Simulation summary

Crystal; System; Functional; Remark; Result
second transition state in the aqueous cleavage of the Si-O bond of Si-OH at a corner of the cube Si8O12, whose other corners bear H (a cluster model of SiO2) by HF2⁻; "3 further explicit waters, etchant at 1 mol/L, associative path; at this point: Si-O breaks"; B3LYP-D4/C-PCM; -; "Si-O distance (bond to the leaving group) 2.319 Å; magnitude of the imaginary frequency 153 cm-1"
the gas-phase dissociative electron attachment e⁻ + S3 → S2 + S⁻; parent molecule: trisulfur; ωB97M-V//ωB97X-D3(BJ); not checked against measurements; thermochemical threshold energy at 0 K 0.39 eV
PH adsorbed on Ir(111); -; rev-vdW-DF2; this method missed its lab check; formation energy (against PH3(g) and H2(g)) -2.30 eV
aluminum-doped 4H-SiC (P6_3mc) containing 3.0×10²¹ cm⁻³ of substitutional Al_Si (6.25% of that sublattice); periodic neutral impurity centers of 3m symmetry, hexagonal site with a first shell of 4 C, pristine r2SCAN lattice vectors, non-SOC calculation; LAK on r²SCAN geometries; "not checked against measurements; another form is close in energy, and other methods may prefer it; the mass is rough, as the band is strongly mixed"; band velocity relative to the undoped band's (corrected for the array's band folding, at the Fermi surface) 0.81